Computed values

Compound & Symmetry & Method & Relative energy taking the P-3m1 atomic ordering with 8% unlike-species pairs as zero [meV atom⁻¹] \\
\hline
CNNb₂ & P3m1 & PET-OMat-S (machine-learned potential) & -11.11 \\